Relaxed structures from a DFT study of the reaction H2O(g) → OH* + H* (dissociative adsorption) at two neighbouring top atoms (bare Si and bare Si) on otherwise H-covered 4H-SiC(0001)

They can include metastable forms and reference structures, such as a clean host or a free molecule. Learned potentials proposed many of the starting structures, and made any amorphous part.

A slab (C48H24OSi48), relaxed in r2SCAN+rVV10 with the first 36 atoms held:
121
Lattice="10.6518 0 0 -5.3259 9.2247 0 0 0 25" pbc="T T F"
H 1.775 0 6
H 7.101 0 6
H -0.888 1.538 6
H 4.438 1.538 6
H 1.775 3.075 6
H 7.101 3.075 6
H -0.888 4.612 6
H 4.438 4.612 6
H -3.551 6.15 6
H 1.775 6.15 6
H -0.888 7.687 6
H 4.438 7.687 6
C 1.775 0 7.08
C 7.101 0 7.08
C -0.888 1.538 7.08
C 4.438 1.538 7.08
C 1.775 3.075 7.08
C 7.101 3.075 7.08
C -0.888 4.612 7.08
C 4.438 4.612 7.08
C -3.551 6.15 7.08
C 1.775 6.15 7.08
C -0.888 7.687 7.08
C 4.438 7.687 7.08
Si 3.551 0 7.707
Si 8.877 0 7.707
Si 0.888 1.538 7.707
Si 6.213 1.538 7.707
Si -1.775 3.075 7.707
Si 3.551 3.075 7.707
Si 0.888 4.612 7.707
Si 6.213 4.612 7.707
Si -1.775 6.15 7.707
Si 3.551 6.15 7.707
Si -4.438 7.687 7.707
Si 0.888 7.687 7.707
C 3.55 0 9.589
C 8.877 0 9.589
C 0.888 1.537 9.589
C 6.214 1.538 9.589
C -1.775 3.075 9.589
C 3.551 3.075 9.589
C 0.888 4.612 9.589
C 6.213 4.613 9.589
C -1.775 6.15 9.589
C 3.551 6.15 9.589
C -4.438 7.688 9.589
C 0.888 7.687 9.589
Si 0 0 10.223
Si 5.326 0 10.222
Si 2.663 1.538 10.223
Si 7.989 1.537 10.223
Si 0 3.074 10.223
Si 5.326 3.075 10.223
Si -2.663 4.612 10.222
Si 2.663 4.612 10.222
Si 0 6.15 10.221
Si 5.326 6.15 10.223
Si -2.663 7.687 10.222
Si 2.663 7.688 10.223
C 0 0.001 12.114
C 5.326 0 12.112
C 2.662 1.538 12.114
C 7.989 1.537 12.112
C 0 3.074 12.113
C 5.325 3.075 12.113
C -2.663 4.612 12.111
C 2.664 4.612 12.112
C 0 6.15 12.111
C 5.326 6.151 12.113
C -2.663 7.687 12.111
C 2.663 7.688 12.113
Si 3.55 0 12.738
Si 8.877 0 12.742
Si 0.887 1.537 12.745
Si 6.214 1.538 12.739
Si -1.775 3.075 12.739
Si 3.55 3.075 12.742
Si 0.888 4.612 12.739
Si 6.213 4.613 12.74
Si -1.775 6.149 12.736
Si 3.551 6.15 12.74
Si -4.438 7.689 12.742
Si 0.888 7.687 12.739
C 8.876 0.001 14.627
C 0.888 1.534 14.633
C 6.214 1.538 14.623
C -1.776 3.075 14.622
C 3.55 3.074 14.628
C 0.888 4.612 14.622
C 6.213 4.614 14.625
C -1.775 6.148 14.622
C 3.551 6.15 14.623
C -4.434 7.695 14.629
C 0.888 7.687 14.626
C -1.779 9.224 14.625
Si 1.776 0.007 15.244
Si 7.101 0.001 15.243
Si 4.439 1.537 15.244
Si 7.102 3.075 15.242
Si -0.886 4.61 15.239
Si 4.438 4.613 15.243
Si 1.776 6.148 15.242
Si -3.55 6.151 15.238
Si -0.888 7.685 15.232
Si 4.438 7.688 15.248
Si 9.762 1.539 15.251
Si 1.775 3.076 15.252
H 7.097 0.001 16.734
H 4.458 1.538 16.735
H 9.739 1.555 16.739
H 1.769 3.11 16.739
H 7.101 3.075 16.733
H -0.887 4.613 16.731
H 4.439 4.616 16.735
H -3.541 6.148 16.731
H 1.775 6.148 16.733
H -0.895 7.682 16.728
H 4.424 7.673 16.736
O 1.729 0.111 16.884
H -3.028 8.769 17.411

A slab (C48H24OSi48), relaxed in r2SCAN+rVV10 with the first 36 atoms held:
121
Lattice="10.6518 0 0 -5.3259 9.2247 0 0 0 25" pbc="T T F"
H 1.775 0 6
H 7.101 0 6
H -0.888 1.538 6
H 4.438 1.538 6
H 1.775 3.075 6
H 7.101 3.075 6
H -0.888 4.612 6
H 4.438 4.612 6
H -3.551 6.15 6
H 1.775 6.15 6
H -0.888 7.687 6
H 4.438 7.687 6
C 1.775 0 7.08
C 7.101 0 7.08
C -0.888 1.538 7.08
C 4.438 1.538 7.08
C 1.775 3.075 7.08
C 7.101 3.075 7.08
C -0.888 4.612 7.08
C 4.438 4.612 7.08
C -3.551 6.15 7.08
C 1.775 6.15 7.08
C -0.888 7.687 7.08
C 4.438 7.687 7.08
Si 3.551 0 7.707
Si 8.877 0 7.707
Si 0.888 1.538 7.707
Si 6.213 1.538 7.707
Si -1.775 3.075 7.707
Si 3.551 3.075 7.707
Si 0.888 4.612 7.707
Si 6.213 4.612 7.707
Si -1.775 6.15 7.707
Si 3.551 6.15 7.707
Si -4.438 7.687 7.707
Si 0.888 7.687 7.707
C 3.55 0 9.589
C 8.877 0 9.589
C 0.888 1.537 9.589
C 6.213 1.538 9.589
C -1.775 3.075 9.589
C 3.55 3.075 9.589
C 0.888 4.612 9.589
C 6.213 4.612 9.589
C -1.775 6.15 9.588
C 3.551 6.15 9.589
C -4.438 7.687 9.589
C 0.888 7.688 9.589
Si 0 0.001 10.224
Si 5.325 0 10.222
Si 2.662 1.537 10.224
Si 7.989 1.537 10.223
Si 0 3.075 10.223
Si 5.326 3.075 10.223
Si -2.663 4.612 10.221
Si 2.663 4.612 10.223
Si 0 6.15 10.222
Si 5.326 6.15 10.222
Si -2.663 7.687 10.222
Si 2.663 7.688 10.223
C 0 0.001 12.114
C 5.325 0 12.113
C 2.662 1.537 12.114
C 7.989 1.537 12.112
C 0 3.074 12.114
C 5.326 3.075 12.113
C -2.663 4.612 12.111
C 2.663 4.612 12.112
C 0 6.15 12.111
C 5.326 6.15 12.112
C -2.663 7.688 12.111
C 2.663 7.688 12.113
Si 3.55 0 12.74
Si 8.877 0.001 12.742
Si 0.887 1.538 12.745
Si 6.214 1.538 12.74
Si -1.775 3.075 12.739
Si 3.55 3.075 12.742
Si 0.888 4.612 12.739
Si 6.213 4.613 12.739
Si -1.775 6.15 12.736
Si 3.55 6.149 12.739
Si -4.438 7.688 12.74
Si 0.888 7.688 12.739
C 3.544 -0.001 14.627
C 8.877 0 14.628
C 0.889 1.535 14.634
C 6.213 1.537 14.623
C -1.776 3.075 14.622
C 3.55 3.075 14.628
C 0.888 4.613 14.622
C 6.214 4.613 14.626
C -1.775 6.149 14.621
C 3.551 6.15 14.623
C -4.435 7.692 14.627
C 0.887 7.688 14.626
Si 1.772 0.006 15.243
Si 7.101 0.001 15.244
Si 4.439 1.538 15.246
Si 7.102 3.074 15.242
Si -0.887 4.611 15.239
Si 4.437 4.613 15.244
Si 1.776 6.149 15.242
Si -3.549 6.151 15.234
Si -0.889 7.686 15.234
Si 4.438 7.687 15.246
Si 9.762 1.539 15.252
Si 1.776 3.078 15.252
H 7.097 0.001 16.735
H 4.46 1.541 16.736
H 9.736 1.556 16.739
H 1.774 3.108 16.739
H 7.102 3.075 16.733
H -0.889 4.615 16.731
H 4.439 4.617 16.735
H 1.776 6.149 16.733
H -3.54 6.153 16.729
H -0.895 7.679 16.73
H 4.425 7.67 16.736
O 1.713 0.106 16.884
H -3.219 8.636 17.416

A slab (C48H24OSi48), relaxed in r2SCAN+rVV10 with the first 36 atoms held:
121
Lattice="10.6518 0 0 -5.3259 9.2247 0 0 0 25" pbc="T T F"
H 1.775 0 6
H 7.101 0 6
H -0.888 1.538 6
H 4.438 1.538 6
H 1.775 3.075 6
H 7.101 3.075 6
H -0.888 4.612 6
H 4.438 4.612 6
H -3.551 6.15 6
H 1.775 6.15 6
H -0.888 7.687 6
H 4.438 7.687 6
C 1.775 0 7.08
C 7.101 0 7.08
C -0.888 1.538 7.08
C 4.438 1.538 7.08
C 1.775 3.075 7.08
C 7.101 3.075 7.08
C -0.888 4.612 7.08
C 4.438 4.612 7.08
C -3.551 6.15 7.08
C 1.775 6.15 7.08
C -0.888 7.687 7.08
C 4.438 7.687 7.08
Si 3.551 0 7.707
Si 8.877 0 7.707
Si 0.888 1.538 7.707
Si 6.213 1.538 7.707
Si -1.775 3.075 7.707
Si 3.551 3.075 7.707
Si 0.888 4.612 7.707
Si 6.213 4.612 7.707
Si -1.775 6.15 7.707
Si 3.551 6.15 7.707
Si -4.438 7.687 7.707
Si 0.888 7.687 7.707
C 3.55 0 9.589
C 8.877 0 9.589
C 0.888 1.538 9.589
C 6.214 1.537 9.589
C -1.775 3.075 9.589
C 3.55 3.075 9.589
C 0.887 4.612 9.589
C 6.214 4.612 9.589
C -1.775 6.15 9.589
C 3.551 6.15 9.588
C -4.438 7.688 9.589
C 0.887 7.687 9.588
Si 0 0.001 10.224
Si 5.326 0 10.222
Si 2.663 1.537 10.224
Si 7.989 1.538 10.223
Si 0 3.074 10.224
Si 5.326 3.075 10.223
Si -2.663 4.612 10.223
Si 2.663 4.612 10.222
Si 0 6.15 10.222
Si 5.326 6.15 10.222
Si -2.663 7.688 10.223
Si 2.663 7.687 10.222
C 0.001 0.001 12.114
C 5.325 0 12.113
C 2.662 1.538 12.114
C 7.989 1.538 12.112
C 0 3.074 12.114
C 5.325 3.075 12.113
C -2.663 4.612 12.113
C 2.663 4.612 12.111
C 0 6.149 12.112
C 5.326 6.15 12.111
C -2.663 7.688 12.112
C 2.663 7.688 12.111
Si 3.55 0 12.742
Si 8.876 0 12.74
Si 0.888 1.537 12.746
Si 6.214 1.538 12.74
Si -1.775 3.075 12.743
Si 3.55 3.075 12.74
Si 0.888 4.612 12.739
Si 6.214 4.612 12.739
Si -1.775 6.15 12.74
Si 3.551 6.15 12.736
Si -4.438 7.688 12.74
Si 0.888 7.687 12.739
C 3.55 0 14.628
C 8.876 0 14.622
C 0.889 1.54 14.635
C 6.213 1.538 14.623
C -1.775 3.075 14.628
C 3.545 3.075 14.627
C 0.891 4.607 14.625
C 6.213 4.612 14.626
C -1.775 6.15 14.623
C 3.551 6.15 14.621
C -4.438 7.687 14.623
C 0.888 7.687 14.626
Si 7.102 0.001 15.242
Si 4.438 1.537 15.248
Si 1.772 3.071 15.243
Si 7.101 3.074 15.244
Si -0.887 4.613 15.246
Si 4.437 4.613 15.234
Si 1.777 6.148 15.233
Si -3.55 6.151 15.242
Si -0.889 7.687 15.244
Si 4.439 7.689 15.24
Si 9.762 1.536 15.252
Si -3.55 9.222 15.253
H 7.102 0 16.733
H 4.46 1.534 16.737
H 9.736 1.518 16.739
H 7.095 3.074 16.735
H -0.898 4.629 16.735
H 4.433 4.619 16.73
H 1.787 6.142 16.729
H -3.55 6.15 16.734
H -0.886 7.683 16.735
H 4.435 7.683 16.732
H -3.551 9.195 16.741
O 1.715 2.98 16.884
H 2.108 3.684 17.405

A slab (C48H24OSi48), relaxed in r2SCAN+rVV10 with the first 36 atoms held:
121
Lattice="10.6518 0 0 -5.3259 9.2247 0 0 0 25" pbc="T T F"
H 1.775 0 6
H 7.101 0 6
H -0.888 1.538 6
H 4.438 1.538 6
H 1.775 3.075 6
H 7.101 3.075 6
H -0.888 4.612 6
H 4.438 4.612 6
H -3.551 6.15 6
H 1.775 6.15 6
H -0.888 7.687 6
H 4.438 7.687 6
C 1.775 0 7.08
C 7.101 0 7.08
C -0.888 1.538 7.08
C 4.438 1.538 7.08
C 1.775 3.075 7.08
C 7.101 3.075 7.08
C -0.888 4.612 7.08
C 4.438 4.612 7.08
C -3.551 6.15 7.08
C 1.775 6.15 7.08
C -0.888 7.687 7.08
C 4.438 7.687 7.08
Si 3.551 0 7.707
Si 8.877 0 7.707
Si 0.888 1.538 7.707
Si 6.213 1.538 7.707
Si -1.775 3.075 7.707
Si 3.551 3.075 7.707
Si 0.888 4.612 7.707
Si 6.213 4.612 7.707
Si -1.775 6.15 7.707
Si 3.551 6.15 7.707
Si -4.438 7.687 7.707
Si 0.888 7.687 7.707
C 3.55 0 9.589
C 8.877 0 9.589
C 0.888 1.537 9.589
C 6.214 1.538 9.589
C -1.775 3.075 9.589
C 3.551 3.075 9.589
C 0.888 4.612 9.589
C 6.213 4.613 9.589
C -1.775 6.15 9.588
C 3.551 6.15 9.589
C -4.438 7.688 9.589
C 0.888 7.687 9.589
Si 0 0 10.223
Si 5.326 0 10.222
Si 2.663 1.538 10.223
Si 7.989 1.537 10.223
Si 0 3.074 10.223
Si 5.326 3.075 10.223
Si -2.663 4.612 10.222
Si 2.663 4.612 10.222
Si 0 6.15 10.221
Si 5.326 6.15 10.223
Si -2.663 7.687 10.222
Si 2.663 7.688 10.223
C 0 0.001 12.114
C 5.326 0 12.112
C 2.662 1.538 12.114
C 7.989 1.537 12.112
C 0 3.074 12.113
C 5.325 3.075 12.113
C -2.663 4.612 12.111
C 2.663 4.612 12.112
C 0 6.15 12.111
C 5.326 6.151 12.113
C -2.663 7.687 12.111
C 2.663 7.688 12.113
Si 3.55 0 12.739
Si 8.877 0 12.742
Si 0.887 1.538 12.745
Si 6.214 1.538 12.739
Si -1.775 3.075 12.739
Si 3.55 3.075 12.742
Si 0.888 4.612 12.739
Si 6.213 4.613 12.739
Si -1.775 6.15 12.736
Si 3.551 6.15 12.74
Si -4.438 7.688 12.741
Si 0.888 7.687 12.739
C 8.876 0 14.628
C 0.889 1.535 14.633
C 6.213 1.538 14.623
C -1.776 3.075 14.622
C 3.551 3.074 14.628
C 0.888 4.612 14.621
C 6.213 4.614 14.625
C -1.775 6.148 14.621
C 3.551 6.15 14.623
C -4.434 7.694 14.628
C 0.888 7.687 14.625
C -1.78 9.224 14.626
Si 1.775 0.007 15.244
Si 7.101 0.001 15.243
Si 4.439 1.537 15.245
Si 7.102 3.075 15.241
Si -0.886 4.611 15.239
Si 4.437 4.613 15.243
Si 1.776 6.148 15.241
Si -3.549 6.151 15.236
Si -0.888 7.685 15.233
Si 4.438 7.688 15.247
Si 9.762 1.539 15.251
Si 1.775 3.077 15.252
H 7.097 0.001 16.734
H 4.459 1.54 16.735
H 9.738 1.556 16.738
H 1.769 3.11 16.739
H 7.102 3.075 16.733
H -0.888 4.615 16.731
H 4.44 4.616 16.735
H -3.541 6.149 16.73
H 1.775 6.148 16.733
H -0.894 7.68 16.729
H 4.424 7.672 16.736
O 1.723 0.113 16.884
H -3.099 8.719 17.417
